First-principles data

## MgZrI6 [P-31c]
r2SCAN+rVV10, averaged at 300 K results
direction-averaged hole mass: 1.26 m₀

## YInTe3 [R3m]
r2SCAN+rVV10, averaged at 300 K results
direction-averaged hole mass: 0.49 m₀

## Cs2NaSbBr6 [Fm-3m]
r2SCAN+rVV10, averaged at 300 K results
direction-averaged hole mass: 1.92 m₀

## CsHgI3 [C2/m]
r2SCAN+rVV10, averaged at 300 K results
direction-averaged hole mass: 1.12 m₀

## Lu3Sb5O12 [I-43m]
r2SCAN, averaged at 300 K, over all directions results
direction-averaged hole mass: 6.79 m₀

## Be(OH)2 [P212121]
r2SCAN, averaged at 300 K, over all directions results
direction-averaged hole mass: 4.16 m₀

## MgAl2GeN4 [I-42m]
r2SCAN, averaged at 300 K, over all directions results
direction-averaged hole mass: 1.99 m₀

## InAlS3 [P61]
r2SCAN+rVV10, averaged at 300 K results
direction-averaged hole mass: 2.71 m₀

## Li2SbF5 [Cm]
r2SCAN, without spin-orbit coupling, averaged at 300 K, over all directions results
direction-averaged hole mass: 2.73 m₀

## ScInSe3 [Cmc21]
r2SCAN+rVV10, averaged at 300 K results
direction-averaged hole mass: 0.64 m₀

## MgHg3S4 [P-43m]
r2SCAN+rVV10, averaged at 300 K results
direction-averaged hole mass: 0.93 m₀

## ScAl7N8 [Cm]
a calculation of effective masses (r2SCAN on HSE06's structure, without spin-orbit coupling) results
direction-averaged hole mass: 2.60 m₀
hole effective mass in the lightest direction: 1.20 m₀
maximum eigenvalue of the hole effective-mass tensor: 7.29 m₀
valence-band DOS effective mass: 6.56 m₀
splitting between the top two valence bands at the VBM: 0.30 eV
smallest energy separation to the next band among states near the valence band maximum: 0.05 eV

## orthorhombic perovskite yttrium orthoscandate
r2SCAN, averaged at 300 K, over all directions results
direction-averaged hole mass: 1.44 m₀

## BaCdS2 [Pnma]
r2SCAN, averaged at 300 K, over all directions results
direction-averaged hole mass: 1.10 m₀

## SrLu2Se4 [Pnma]
r2SCAN+rVV10, averaged at 300 K results
direction-averaged hole mass: 0.65 m₀

## barium yttrium oxide (BaY2O4) [Pnma]
r2SCAN+rVV10, averaged at 300 K results
direction-averaged hole mass: 3.14 m₀

## Bi2Ge2S5 [Pnma]
r2SCAN+rVV10, averaged at 300 K results
direction-averaged hole mass: 1.04 m₀

## Li2HgSnSe4 [I-42m]
r2SCAN+rVV10, averaged at 300 K results
direction-averaged hole mass: 0.84 m₀

## LZC (Li2ZrCl6) [P-31m]
r2SCAN+rVV10, averaged at 300 K results
direction-averaged hole mass: 1.70 m₀

## InS [Pnnm]
r2SCAN, without spin-orbit coupling, averaged at 300 K, over all directions results
direction-averaged hole mass: 0.62 m₀

## Bi3W2SbO12 [P1]
r2SCAN, without spin-orbit coupling, averaged at 300 K, over all directions results
direction-averaged hole mass: 4.11 m₀

## HfSn2O4 [P42/mbc]
r2SCAN+rVV10, averaged at 300 K results
direction-averaged hole mass: 2.21 m₀

## Ga4Se3S [P63mc]
r2SCAN+rVV10, averaged at 300 K results
direction-averaged hole mass: 0.43 m₀

## orthorhombic rubidium calcium trifluoride
r2SCAN, averaged at 300 K, over all directions results
direction-averaged hole mass: 6.59 m₀